First-principles data

crystal  case  theory  remark  ¹⁷O Fermi contact term [MHz]  ¹⁷O hyperfine principal value (smallest in magnitude) [MHz]  intermediate-magnitude principal value of the ¹⁷O hyperfine tensor [MHz]  ¹⁷O hyperfine principal value (largest in magnitude) [MHz]
a-InGaZnO4 (cooling rate 3 K/ps)  O atom (neighbours Zn at 1.87 Å (which has 3 O), Ga at 1.94 Å (5 O), In at 2.16 Å (6 O), In at 2.56 Å (5 O); 2.57 Å from the defect) at an O vacancy (charge +1; the missing O was bonded to 2 In and 1 Zn; nearest metals Zn at 1.9 Å, In at 2.0 Å, In at 2.0 Å, Ga at 3.3 Å and Zn at 3.6 Å)  LAK on r²SCAN geometries  not checked against measurements; a learned potential made the glass; this form is never the stable one in HSE06  -50.8  -42.0  -42.1  -68.2